{"compound": "(10-10) Sn2Al3CoSc3 surface", "space_group": "P-62m", "system": "t_film = 18.0 Å", "method": "PBEsol", "surface formation energy [J m-2]": 1.17}
{"compound": "Li4CuNBr2", "space_group": "Immm", "system": "(100) surface, 5.5 Å film", "method": "r2SCAN", "surface formation energy [J m-2]": 0.85}
{"compound": "Pt3O4", "space_group": "Pm-3n", "system": "(111) surface, 8.1 Å film", "method": "HSE06", "remark": "doubtful: it includes the strain energy of another functional's geometry", "surface formation energy [J m-2]": 1.85}
{"compound": "(1 0 1) Cu9Ag surface", "space_group": "P4/mmm", "system": "t_film = 7.7 Å", "method": "PBEsol", "surface formation energy [J m-2]": 1.76}
{"compound": "(1 1 0) GaFe5V4 surface", "space_group": "P4/mmm", "system": "t_film = 4.0 Å", "method": "PET-OMat-S (machine-learned potential)", "surface formation energy [J m-2]": 2.22}
{"compound": "(11-20) La2AsSb surface", "space_group": "P63/mmc", "system": "t_film = 8.8 Å", "method": "MACE-MPA-0 (machine-learned potential)", "surface formation energy [J m-2]": 0.82}
{"compound": "(11-20) VKSe2 surface", "space_group": "P63/mmc", "system": "t_film = 3.5 Å", "method": "MACE-MPA-0+D3(BJ) (machine-learned potential)", "remark": "doubtful: the cells may differ in a second way, such as a distortion that only some of them made, so their differences needn't come from the stated change", "surface formation energy [J m-2]": 0.58}
{"compound": "(1 0 0) TlHgCl surface", "space_group": "P4/nmm", "system": "t_film = 8.7 Å", "method": "r2SCAN", "surface formation energy [J m-2]": 0.19}
{"compound": "(1 0 1) Ru2Ti3 surface", "space_group": "P4/mmm", "system": "t_film = 9.0 Å", "method": "SevenNet-l3i5 (machine-learned potential)", "surface formation energy [J m-2]": 2.08}
{"compound": "(1 0 1) Pt4Sc5Mg surface", "space_group": "P4/mmm", "system": "t_film = 9.8 Å", "method": "HSE12s", "remark": "doubtful: it includes the strain energy of another functional's geometry", "surface formation energy [J m-2]": 1.63}
{"compound": "(1 1 0) ZnAgAu2 surface", "space_group": "P4/mmm", "system": "t_film = 8.5 Å", "method": "SCAN+rVV10", "remark": "doubtful: it includes the strain energy of another functional's geometry", "surface formation energy [J m-2]": 1.20}
{"compound": "(1 0 0) GaZn2CuSr surface", "space_group": "Imm2", "system": "t_film = 8.5 Å", "method": "HSE06", "remark": "doubtful: it includes the strain energy of another functional's geometry", "surface formation energy [J m-2]": 0.86}
{"compound": "celestite (SrSO4)", "system": "(0 0 1) surface, t_film = 10.3 Å", "method": "HSE06", "surface formation energy [J m-2]": 0.40}
{"compound": "(1 1 0) Cu7Rh3 surface", "space_group": "C2/m", "system": "t_film = 10.5 Å", "method": "PBEsol", "surface formation energy [J m-2]": 2.17}
{"compound": "(0 1 0) FeLa3C3 surface", "space_group": "Cmcm", "system": "t_film = 10.6 Å", "method": "PBEsol", "surface formation energy [J m-2]": 0.96}
{"compound": "NbIr3", "space_group": "Pm-3m", "system": "(311) surface, 7.0 Å film", "method": "HSE06", "remark": "doubtful: it includes the strain energy of another functional's geometry", "surface formation energy [J m-2]": 3.68}